MnFePd3Ni3 in No. 115 was studied in PBEsol, where its DOS near EF (about ±0.2 eV) equals 0.697 states/eV per atom and its largest single-site spin moment (m_max) equals 3.450 μB.
Within PBEsol+D3, In3GaSe3S in No. 156 (at 2 GPa) is found to have a CBM effective mass of 0.07 m₀.